Computed values

Formula	Case	Theory	Remark	Electron barrier Φe at the interface with negative bound polarization charge [eV]	Φn (P pointing toward the interface) [eV]	φBp at the interface where P points from the electrode into the film [eV]	φBp at the interface where P points from the film into the electrode [eV]
shorted FeCAP made of (111)-oriented Pca21 Hf0.5Zr0.5O2 and Ru(0001) electrodes	6 cation planes thick, ordered alloy, hcp Ru strained to fit the film, abrupt single-domain model, polarization counted from cubic fluorite, with Sr in place of all the outermost cations and 1 O removed for each outermost cation at its top interface, polarized toward the top interface	RPBE on r2SCAN+rVV10 geometries	the same calculation in HSE06 missed its lab check; rough, as the potential in the film isn't linear	1.47	2.51	2.74	1.70
shorted capacitor of polar (Pca21) Hf0.5Zr0.5O2 (001) on Ti-ended TiN(111) and under Mo(110)	8 cation planes thick, ordered alloy, rock-salt TiN and bcc Mo strained to fit the film, abrupt single-domain model, polarization counted from cubic fluorite, polarized away from the top interface	spin-polarized r2SCAN+rVV10 on geometries relaxed without spin	the same calculation in HSE06 missed its lab check; the film became distorted at an interface	1.47	0.38	3.09	4.18
short-circuited Pt(111)/wurtzite Al0.67Sc0.33N(0001)/Pt(111) capacitor	thickness 8 cation planes, zigzag-ordered alloy, fcc Pt electrode strained to the film, abrupt single-domain model, top-interface electrode layer adjacent to the film made entirely of Mo, polarization oriented toward the top interface	TASK on r2SCAN+rVV10 geometries	the same calculation in HSE06 missed its lab check; an electrode reconstructed	2.28	1.87	1.59	2.01
shorted metal-ferroelectric-metal structure of Pca2_1 Hf0.5Zr0.5O2(001) with Ti-terminated TiN(111) as top and bottom electrodes	8 cation planes thick, ordered alloy, rock-salt TiN strained to fit the film, single domain, polarization counted from cubic fluorite, with Ga in place of all the outermost cations and 1/2 O removed for each outermost cation at its top interface, polarized away from the top interface	spin-polarized r2SCAN+rVV10 on geometries relaxed without spin	the same calculation in HSE06 missed its lab check; an interface reacted; the film became distorted at an interface	2.14	0.37	2.49	4.27
short-circuited Au(001)/PbZr0.5Ti0.5O3(001)/Au(001) capacitor with a tetragonal P4mm film	17-cation-plane film ending in (Zr,Ti)O2, chemically ordered alloy, fcc Au lattice-matched to the film, atomically abrupt single-domain model	PBEsol with a finer k-mesh on r2SCAN+rVV10 geometries	the same calculation in HSE06 missed its lab check; sensitive to the k-mesh	1.54	0.44	0.87	1.97
shorted FeCAP made of (001)-oriented Pca21 Hf0.5Zr0.5O2 and W(110) electrodes	8 cation planes thick, ordered alloy, bcc W strained to fit the film, single domain, polarization counted from cubic fluorite, with Ge in place of all the outermost cations at its top interface, polarized away from the top interface	RPBE on r2SCAN+rVV10 geometries	the same calculation in HSE06 missed its lab check; an interface reacted	2.45	1.83	1.74	2.36
a shorted capacitor of polar (Pca21) Hf0.5Zr0.5O2 (001) between Ni(001) electrodes	10 cation planes thick, ordered alloy, fcc Ni strained to fit the film, abrupt single-domain model, polarization counted from cubic fluorite	RPBE on r2SCAN+rVV10 geometries	the same calculation in HSE06 missed its lab check	1.76	2.23	2.38	1.91
shorted FeCAP made of (111)-oriented Pca21 ZrO2 and Ru(0001) electrodes	6 cation planes thick, hcp Ru strained to fit the film, abrupt single-domain model, polarization counted from cubic fluorite, with 1/2 O removed for each outermost cation at its top interface, polarized toward the top interface	PBEsol with a finer k-mesh on r2SCAN+rVV10 geometries	the same calculation in HSE06 missed its lab check	1.32	1.20	2.50	2.62
shorted ferroelectric capacitor with P4mm BaTiO3(001) meeting the terminal Ru plane of RuAl(001) at both interfaces	monodomain ferroelectric of 17 cation planes with BaO terminations, CsCl-type RuAl epitaxially strained to it, atomically sharp interfaces	PBEsol in Quantum ESPRESSO on r2SCAN+rVV10 geometries	the same calculation in HSE06 missed its lab check; the electrode is strained by up to 5.9%; carriers spilled into the film in r2SCAN+rVV10, so barriers and fields reflect a pinned band edge, not the interface; electrons in the film probably pin an interface's barrier	-0.01	-0.21	1.83	2.03
short-circuited Mo(110)/wurtzite Al0.67Sc0.33N(0001)/Mo(110) capacitor	8 cation planes thick, ordered alloy with zigzag chains of the rarer cation, at -1% biaxial strain, bcc Mo strained to fit the film, abrupt single-domain model	HSE06 band edges on the r2SCAN+rVV10 line-up	this method missed its lab check; the electrode is strained by up to 5.3%	1.36	1.25	2.94	3.04
shorted FeCAP made of (001)-oriented Pca21 ZrO2 and Au(111) electrodes	8 cation layers, mismatch taken up by straining the fcc Au, abrupt interfaces, no domain walls, P = 0 taken at cubic fluorite	PBEsol on r2SCAN+rVV10 geometries	the same calculation in HSE06 missed its lab check; an electrode reconstructed	2.37	2.54	1.53	1.37
short-circuited Fe(001)/KNbO3(001)/Fe(001) capacitor with a tetragonal P4mm film	17 cation-containing layers, NbO2 facing the electrodes, body-centred cubic Fe strained into registry with the film, atomically abrupt, monodomain	PBEsol with a finer k-mesh on r2SCAN+rVV10 geometries	the same calculation in HSE06 missed its lab check; sensitive to the k-mesh; carriers spilled into the film in r2SCAN+rVV10, so barriers and fields reflect a pinned band edge, not the interface	0.22	-0.28	1.32	1.82
Al(001)/BaTiO3(001)/SrRuO3(001) capacitor, listed top to bottom, with SrO-ended SrRuO3 and tetragonal P4mm BaTiO3, in short circuit	17 cation planes, TiO2-terminated, cubic perovskite SrRuO3 and fcc Al electrodes strained to the film, abrupt single-domain model, P down after spontaneous switching from P up	LDA on r2SCAN+rVV10 geometries	the same calculation in HSE06 missed its lab check; an electrode reconstructed; carriers spilled into the film in r2SCAN+rVV10, so barriers and fields reflect a pinned band edge, not the interface	-0.32	0.02	2.10	1.76
shorted metal-ferroelectric-metal structure of Pca2_1 Hf0.5Zr0.5O2(001) with O-terminated IrO2(100) as top and bottom electrodes	8 cation planes thick, ordered alloy, rutile IrO2 strained to fit the film, abrupt single-domain model, polarization counted from cubic fluorite, with 1/2 O removed for each outermost cation at its top interface, polarized away from the top interface	RPBE on r2SCAN+rVV10 geometries	the same calculation in HSE06 missed its lab check	2.11	1.20	2.03	2.93